{"formula": "Eu3Ga2P4", "sg": "C2/c", "xc": "r²SCAN", "B/G": 1.69, "longitudinal sound velocity v_L [km s⁻¹]": 4.24, "transverse speed of sound [km s⁻¹]": 2.44, "average sound velocity [km s⁻¹]": 2.71, "θ_Debye [K]": 281, "minimum lattice thermal conductivity [W/(m·K)]": 0.62}